β-TaNO (P21/c, #14), point defect Sb_N, 1 in 16 | TM (remark: doubtful: it includes the strain energy of another functional's geometry) | substitutional energy 8.69 eV